We ran optB88-vdW//rev-vdW-DF2 on the reaction SiClF* → SiCl* + F* on Ni/Si-terminated NiSi(010) (axes b < a < c) (remark: not checked against measurements) and found that its ΔE_rxn (species adsorbed separately) is -0.27 eV. When the reaction Ru(C2H5)Cp(CO)* → Ru(C2H5)(CO)* + (Cp)* on Ru(10-15) is calculated with r²SCAN+rVV10//rev-vdW-DF2 (remark: this method puts whole depositions too far uphill), the ΔE_rxn (species adsorbed separately) is -0.48 eV. When the reaction [C4H10N]* + MoO2Cl2 → Cl* + [C4H10N]MoO2Cl at a full inhibitor layer of butylamine (bound by BuNH2 + OH* → C4H10N* + H2O; 3.6 per nm²) on a-Al2O3 (7.2 OH/nm²) (surface cell area 1.11 nm²) is calculated with rev-vdW-DF2//r²SCAN+rVV10 (remark: not checked against measurements; one patch of a glass that a learned potential made; the separated products may be too high; the slab has a lower form), the ΔE_rxn (separated reactants → separated products) is -0.05 eV. When the reaction [C2H6N]* + MoO2Cl2 → Cl* + [C2H6N]MoO2Cl at a full inhibitor layer of (dimethylamino)trimethylsilane (bound by SiMe3(NMe2) → SiC3H9* + C2H6N*; 0.8 per nm²) on amorphous HfO2 with no terminating surface groups (surface cell area 1.19 nm²) is calculated with optB88-vdW//r²SCAN+rVV10 (remark: not checked against measurements; in the adsorbed product the ligand only bridges to the surface; one patch of a glass that a learned potential made), the ΔE, separated reactants → adsorbed products is -0.60 eV. We ran ωB97M-V//r²SCAN+rVV10 on the reaction [C4H7O2]* + HfCp(NMe2)3 → NMe2* + [C4H7O2]Hf(C5H5)(NMe2)2 (HfCp(NMe2)3 = (cyclopentadienyl)tris(dimethylamido)hafnium) at a full inhibitor layer of butanoic acid (bound by nPrCOOH + OH* → C4H7O2* + H2O; 3.4 per nm²), less one molecule per cell, on a-SiO2 (4.1 OH/nm²) (surface cell area 1.45 nm²) (remark: not checked against measurements; one patch of a glass that a learned potential made; the by-product is still bonded; the slab has a lower form) and found that its relative energy of the intermediate still holding the byproduct (separated reactants = 0) is -0.19 eV. We ran optB88-vdW//rev-vdW-DF2 on SiH2I2* dissociation to SiH2I* + I* on the CoSi(100) surface exposing both Co and Si (remark: not checked against measurements; an adsorbate has partly split) and found that its ΔE_rxn (species adsorbed separately) is -0.39 eV. We ran r²SCAN+rVV10//rev-vdW-DF2 on the reaction Mo(cyclo[CCHCHCHCH])(Cp)* → Mo(Cp)* + cyclo[CCHCHCHCH]* on Mo(110) (remark: this method puts whole depositions too far uphill) and found that its ΔE_rxn (species adsorbed separately) is 0.16 eV. When the reaction O-H* + MoO2Cl2 → O-MoO2Cl* + HCl at a full inhibitor layer of trimethoxy(propyl)silane (bound by Si(nPr)(OMe)3 + H* → SiC5H13O2* + CH4O; 1.6 per nm²), less one molecule per cell, on a-Ta2O5 (4.7 OH/nm²) (surface cell area 1.27 nm²) is calculated with ωB97M-V//r²SCAN+rVV10 (remark: not checked against measurements; one patch of a glass that a learned potential made; the slab has a lower form), the ΔE_rxn (separated reactants → separated products) is -0.14 eV. We ran r²SCAN+rVV10 on the reaction N (adatom) + As (top layer) → N (top layer) + As (adatom) (an adatom's exchange into the top layer) on clean AlAs(110) surface (1.36 nm² supercell) (remark: not checked against measurements) and found that its reaction energy is -1.21 eV and its ΔEr to the product at the lowest-energy site found is -1.41 eV. We ran rev-vdW-DF2 on the surface step NH3* + Cl* → NH2* + HCl* on the (111) face of nickel (remark: not checked against measurements) and found that its ΔE_rxn (species adsorbed separately) is 1.71 eV. We ran RPBE//rev-vdW-DF2 on C2H4(ads) → CH2CH(ads) + H(ads) on Ni-terminated δ-Ni2Si(100) (axes b < a < c) (remark: not checked against measurements) and found that its ΔE_rxn (species adsorbed separately) is 0.63 eV. When the reaction Al(CH3)F* → Al(CH3)* + F* on Al-terminated γ-TiAl(110) is calculated with r²SCAN+rVV10//rev-vdW-DF2 (remark: this method puts whole depositions too far uphill; the slab's lower magnetic state isn't used), the ΔE_rxn (species adsorbed separately) is 0.35 eV. We ran RPBE//rev-vdW-DF2 on CCHCHCHCCHCH2CO(a) → CCHCHCHCCCH2CO(a) + H(a) on the Rh(211) facet (remark: not checked against measurements) and found that its ΔE_rxn (species adsorbed separately) is -0.02 eV. We ran rev-vdW-DF2 on the elementary step SiClF* + * → SiF* + Cl* on NiSi2(111) with Si termination (remark: not checked against measurements) and found that its ΔE_rxn (species adsorbed separately) is -0.10 eV. We ran RPBE//rev-vdW-DF2 on the reaction HCl* → Cl* + H* on Si-terminated tetragonal MoSi2(112) precovered with 4.8 Cl per nm² (1.24 nm² cell) (remark: not checked against measurements; the surface itself rearranges; the layer rearranges into a higher form than its reference, and a lower one may exist) and found that its ΔE_rxn (species adsorbed separately) is -0.64 eV. We ran rev-vdW-DF2//r²SCAN+rVV10 on the reaction O-H* + HfCpCl3 → O-Hf(C5H5)Cl2* + HCl (HfCpCl3 = trichloro(cyclopentadienyl)hafnium) on β-Si3N4(0001) with 6.0 OH and 6.0 NH per nm² (1.50 nm² cell) (remark: not checked against measurements; the slab has a lower form) and found that its ΔE_rxn (separated reactants → separated products) is -0.16 eV. When MoO2(NH)Br* → MoO2(NH)* + Br* on the Mo/N-terminated β-Mo2N(001) surface is calculated with rev-vdW-DF2 (remark: this method puts whole depositions too far uphill; the program warned about an electronic state), the ΔE_rxn (species adsorbed separately) is -0.07 eV. We ran RPBE//rev-vdW-DF2 on loss of a C atom from CCCC* to the Al/Ni-terminated NiAl(110) surface, leaving CCC* + C* (remark: not checked against measurements) and found that its ΔE_rxn (species adsorbed separately) is 0.17 eV. We ran optB88-vdW//r²SCAN+rVV10 on the reaction HfCp(NMe2)3 → Hf(C5H5)(NMe2)2* + NMe2* (HfCp(NMe2)3 = (cyclopentadienyl)tris(dimethylamido)hafnium) at a full inhibitor layer of diethyl sulfide (bound by Et2S → C4H9S* + ½ H2; 2.7 per nm²), less one molecule per cell, on bare Cu(111) surface (surface cell area 1.48 nm²) (remark: not checked against measurements; the inhibitors move aside, over an unknown barrier) and found that its ΔE, separated reactants → adsorbed products is 0.33 eV. When the reaction [C2H3O2]* + Ru(tmm)(CO)3 → [C2H3O2]Ru(tmm)(CO)2* + CO (Ru(tmm)(CO)3 = tricarbonyl(trimethylenemethane)ruthenium) at a full inhibitor layer of acetic acid (bound by AcOH + OH* → C2H3O2* + H2O; 4.5 per nm²), less one molecule per cell, on hydroxylated monoclinic ZrO2(-111), with 4.5 bridging OH per nm² (1.33 nm² cell) is calculated with optB88-vdW//r²SCAN+rVV10 (remark: not checked against measurements), the ΔE, separated reactants → adsorbed products is 0.12 eV and the ΔE_rxn (separated reactants → separated products) is 0.77 eV. We ran optB88-vdW//rev-vdW-DF2 on Ti(CH3)2Cl2* dissociation to Ti(CH3)Cl2* + CH3* on Al3Ti(110)-Al (remark: this method puts whole depositions too far uphill) and found that its ΔE_rxn (species adsorbed separately) is 0.29 eV. We ran rev-vdW-DF2 on the reaction Ir(acac)2* → Ir(CH3C(O)CC(CH3)O)(acac)* + H* on Ir(111) (acac: acetylacetonate) (remark: this method puts whole depositions too far uphill) and found that its ΔE_rxn (species adsorbed separately) is -0.80 eV. When IrCl(CO)2* dissociation to Ir(CO)2* + Cl* on the IrAl(110) surface exposing both Al and Ir is calculated with rev-vdW-DF2 (remark: this method puts whole depositions too far uphill), the ΔE_rxn (species adsorbed separately) is -0.34 eV. When the reaction Si3H8* + Cl* → SiH3SiH2SiH2* + HCl* on Si-terminated IrSi(011) (axes b < a < c) is calculated with r²SCAN+rVV10//rev-vdW-DF2 (remark: not checked against measurements; an adsorbate has partly split), the ΔE_rxn (species adsorbed separately) is -0.86 eV. When the reaction Si-O + H2 → Si-H + H-O of one molecule with one Si-O bond in organosilicate glass (SiCOH) with two methyl groups to three Si (modelled as Si27C18O45H54) (at one 1.63 Å bond picked for a low transition state, with the attacked Si bonded to 3 O and 1 C, and the leaving O to 2 Si at an angle of 134° to the bond) is calculated with rev-vdW-DF2 on r²SCAN+rVV10 geometries (remark: the same calculation in r2SCAN+rVV10 missed its lab check on reaction energies; the glass is a bond-switching model), the ΔEr with respect to the isolated gas molecule and the empty glass host (exothermic if < 0) is 1.21 eV. We ran RPBE//rev-vdW-DF2 on the reaction SiBr3I* → SiBr3* + I* on Si-terminated C49-TiSi2(021) (axes a < c < b) (remark: not checked against measurements) and found that its ΔE_rxn (species adsorbed separately) is -1.05 eV. We ran ωB97M-V//r²SCAN+rVV10 on the ligand transfer F* + SiCl4 → Cl* + SiFCl3, which hands Cl to a top Al atom (originally bonded to 6 F; already with 2 Cl in place of as many F) on α-AlF3(01-12) at the hexacoordinated surface site (1.92 nm² supercell) (remark: not checked against measurements; other bonds change too; the ligand ends on another atom) and found that its ΔE_rxn (separated reactants → separated products) is 0.46 eV. When the surface reaction cyclo[C(CCH)CCHCHCH](ads) → cyclo[C(CC)CCHCHCH](ads) + H(ads) on CoAl(110) with mixed Al/Co termination is calculated with r²SCAN+rVV10//rev-vdW-DF2 (remark: not checked against measurements; the slab's lower magnetic state isn't used), the ΔE_rxn (species adsorbed separately) is 0.13 eV. When the etch step Cl2(g) → Cl (near the surface, with no covalent bond to it) + Cl (on a further Si), with none of the surface's bonds parted (the first reaction of Cl2 near the Si-Ge back bond of (*Ge)SiCl3; once the site has reacted with 2 Cl2; Ge in place of three of the site's Si neighbours) on Cl-terminated Si(100)-(2×1), one Cl per dimer atom (1.18 nm² supercell) is calculated with HSE06-D3(BJ)//r²SCAN+rVV10 (remark: not checked against measurements; includes the strain of a crowded layer; the product is barely a minimum), the reaction energy relative to the separated reactants is 1.29 eV. When the etch step *NbF2 + *F → NbF3(g) (the Nb is an adatom, and takes F from the terrace) on Nb(110) bearing 0.8 terrace F per nm² (1.23 nm² supercell) is calculated with rev-vdW-DF2//r²SCAN+rVV10 (remark: not checked against measurements; the open-shell product is less sure), the reaction energy including product desorption is 4.22 eV and the product desorption energy is 3.70 eV. We ran r²SCAN+rVV10 on the reaction MoOCl4 → MoOCl3* + Cl* on a-TiO2 (4.1 OH/nm²) (surface cell area 1.46 nm²) (remark: not checked against measurements; one patch of a glass that a learned potential made) and found that its ΔE, separated reactants → adsorbed products is -1.61 eV. When the reaction Ge-H* + SiH2Cl2 → Ge-SiH2Cl* + HCl on H-terminated Ge(100)-(2×1), one H per surface dimer atom (surface cell area 1.28 nm²) is calculated with optB88-vdW//r²SCAN+rVV10 (remark: not checked against measurements), the ΔE, separated reactants → adsorbed products is 0.17 eV, the ΔE_rxn (separated reactants → separated products) is 0.42 eV and the desorption energy of the gaseous by-product is 0.25 eV.